Q: What does CCSD(T)//ωB97X-D3(BJ) give for gaseous SiMe3(nBu) (name: butyltrimethylsilane) (remark: not checked against measurements)?
A: The IE_v is 9.84 eV and the ionization energy (adiabatic) is 8.83 eV.

Q: What does ωB97X-D3(BJ) give for the product complex for the gas-phase protonolysis reaction Rh(NH₂)F₅ + NH₃ → Rh(NH₂)₂F₄ + HF (total electron spin 1/2) (remark: spin-contaminated)?
A: The H–F distance (bond formed in the reaction) is 0.97 Å and the Mayer bond order for the hydrogen–fluorine bond established in the course of the reaction is 0.86.

Q: What does rev-vdW-DF2 give for outward diffusion of S at the Si-terminated C54-TiSi2(111) surface (axes a < b < c, 1.5 S atoms/nm², from its most stable site 2.15 to 4.3 Å deep to that up to 2.15 Å deep) (remark: not checked against measurements; the clean surface is partly reconstructed; metastable, as a structure with a displaced host atom lies over 1 eV lower; the saddle leads to a state with a displaced host atom; not the effective barrier, as the route passes a lower minimum that would trap the atom)?
A: The ETS − EIS without zero-point energy is 0.12 eV.

Q: What does rev-vdW-DF2 give for SiH₄ adsorbed on Si-terminated NiSi₂(111) precovered with 9.5 Cl per nm² (slab area 1.15 × 10⁻¹⁴ cm² per cell) (remark: the surface itself rearranges)?
A: The d(Si–H) in the adsorbate is 1.49 Å.

Q: What does LDA give for α-PbO2-type TiO2 with 2 Al for Ti and 1 Mo for Ti in 16 formula units (lowest arrangement found, stress-free) (remark: the same calculation in r2SCAN+rVV10 missed its lab check; these methods wrongly put other TiO2 phases below rutile; the α-PbO2-type cell's phonons weren't tested)?
A: The energy difference ΔE relative to the rutile structure is -14.4 meV per formula unit.

Task: estimate the rev-vdW-DF2 on r2SCAN+rVV10 geometries result for the reaction Si-O + HCl → Si-Cl + H-O of one molecule with one Si-O bond in BSG dielectric containing four boron atoms per 15 silicon atoms (represented by Si₃₀B₈O₇₂) (minimum over the sampled bonds of this type) (remark: barely checked against measurements; the glass is a bond-switching model; probably about 0.2 eV too low, to judge by coupled cluster on molecules).
Answer: barrier height ΔE‡ relative to the infinitely separated molecule and glass 0.70 eV

Task: estimate the LAK + Landauer transport result for Sn at the Σ9 symmetric tilt GB in bcc Mo with boundary plane (221) and tilt axis [11̄0] (sitting substitutionally on Mo positions, solute excess counted as 1.12 solute atoms per nm²) (remark: the same calculation in r2SCAN missed its lab check on pure metals' clean boundaries; may not be converged).
Answer: ΔγGB (specific resistance change from the clean GB) -0.024 fΩ m², AR 0.921 fΩ m², average reflection probability R 51.5 % and Landauer conductance per unit area 0.5589 ×10¹⁵ S/m²

Task: estimate the HSE result for interstitial H (charge 0; as H on metal; nearest metals Zn at 1.7 Å, In at 2.2 Å, Zn at 2.4 Å, Zn at 2.6 Å and Zn at 3.2 Å) in amorphous In-Ga-Zn oxide (In:Ga:Zn = 1:1:2) (remark: not checked against measurements; a learned potential made the glass; the structure isn't a minimum in HSE06).
Answer: energy relative to the average of the two neighboring charge states, positive if this configuration is never stable, with only the hydride counted at -1 2.25 eV

Task: estimate the r2SCAN molecular dynamics result for the recoil ejection of NH3 from the surface of β-Si₃N₄(0001) functionalized with 6.0 NH₂ and 6.0 NH per nm² and then modified by adding 1.3 HF per nm² (0.4487 eV recoil of NH₃ as a whole along the outward surface normal, no covalent bonds to the surface, N 0.64 Å below the highest atom, 1.50 nm² cell, 0 K, single trajectory) (remark: may be off, as the trajectory didn't conserve energy well).
Answer: normal kinetic energy of NH₃ at 23.8 fs 0.39 eV, normal kinetic energy of NH₃ at 49.3 fs 0.29 eV and normal kinetic energy of NH₃ at 79.3 fs 0.21 eV

Task: estimate the LDA result for AlN:Zn,Hf (16.7 and 16.7 cat%, respectively), layered hexagonal structure with the layers fixed flat (wz (0001) in-plane lattice, ε∥ = 0%, 1 SQS, Al₃₂Zn₈Hf₈N₄₈) (remark: not checked against measurements).
Answer: energy above the wurtzite film 289.4 meV per formula unit

Task: estimate the HISS result for H_i near the SiO₂/4H-SiC(112̄0) interface (6.8 Å into the 4H-SiC from interface 1, bonded to 1 C + 1 Si at charge +1, bonded to 4 Si at charge -1, Fermi level at the VBM of 4H-SiC, against H2 molecules) (remark: one site in one model; not checked against measurements).
Answer: formation energy for a defect charge of +1 0.36 eV and formation energy for a defect charge of 0 3.16 eV

Q: What does r2SCAN+rVV10 give for a free-standing (100) slab of polar orthorhombic (Pca21) ZrO₂ with 6 cation layers (polar axis along c, 1 × 2 lateral supercell, bare slab, 1 Ce_Zr substitutionals per 51 Å² cell, dopants in the second cation layer) (remark: not checked against measurements)?
A: The mean effective coordination number (ECoN) of Ce is 6.7, the average bond length d_avg at the Ce site is 2.268 Å, the average atoms-in-molecules (AIM) charge on cerium is 2.40 e and the mean bond-vector change far from the dopant atoms is 0.02 Å.

Q: What does r2SCAN with semicore states give for an In atom (bonded to 6 O at 2.13 to 2.42 Å) in amorphous indium gallium zinc oxide with an atomic ratio of In:Ga:Zn = 10:1:1 (quenched sample no. 6, free of defects) (remark: such values missed their lab check, which had only other elements; a learned potential made the glass)?
A: The ¹¹⁵In nuclear quadrupole coupling constant (C_Q) is -188 MHz.

Task: estimate the rev-vdW-DF2 result for CH₂CHCHCH₂ surface species on a Ni₂Al₃(101̄1) slab with aluminum termination (remark: this method missed its lab check on binding energies).
Answer: ΔG of adsorption at 200 °C and a pressure of 10 Pa, harmonic adsorbate model -1.20 eV, ΔG of adsorption at 300 °C and a pressure of 10 Pa, harmonic adsorbate model -0.91 eV and ΔG of adsorption at 400 °C and a pressure of 10 Pa, harmonic adsorbate model -0.64 eV

Q: What does non-spin-polarized r2SCAN+rVV10//rev-vdW-DF2 in VASP give for the reaction SiI2CH3* → CH3* + SiI2* on tetragonal MoSi2(110) (remark: the same calculation in rev-vdW-DF2 missed its lab check; these minima needn't be the lowest)?
A: The forward Eb with the local minimum just ahead of the TS on the path as initial state is 2.100 eV and the reverse Ea from the product-side minimum next to the TS is 1.284 eV.

Task: estimate the r2SCAN-D4//ωB97X-D3(BJ) result for the gas-phase dissociative electron attachment e⁻ + Zr(SiMe3)(OMe)3 → Zr(SiMe3)(OMe)2 + OCH3⁻ (remark: not checked against measurements).
Answer: thermochemical onset at 0 K 3.60 eV